Calculated properties

cubic CsGeI3 / TPSS / formation energy per atom: -0.9 eV per atom
SnPbCa2O6 (I4/m), under 6 GPa / DFT-PBE (remark: doubtful) / hole eff. mass (directional harmonic avg.): 1.494 m0
orthorhombic NiGe (Pnma) / DFT-PBEsol / longest Ge–X distance (X = first-shell neighbor): 2.486 Å
ordered Ta0.25Nb0.75P (Pmm2) / SCAN (remark: doubtful: the k-mesh, or the interpolation on it, may be too coarse) / density of electronic states g(E) within roughly 0.2 eV on either side of the Fermi level: 0.103 states/eV per atom
TaVSe5 (I4mm), at 1.5 GPa / DFT-PBE / cell volume per atom: 36 Å³/atom
PbSi5C3Ge3 (Pm) / DFT-PBEsol / average first-shell bond length around the Pb site: 2.494 Å
GaGeSbTe4 (I-4m2) / DFT-PBE / density of electronic states g(E) within roughly 0.2 eV on either side of the Fermi level: 0.585 states/eV per atom
WMoS4 (R3m), +1.5% biaxial strain in the (0001) plane / GFN1-xTB (tight binding) (remark: doubtful: it relaxed to a cell whose proportions differ from the given one's by over 8%) / cell volume per atom: 18 Å³/atom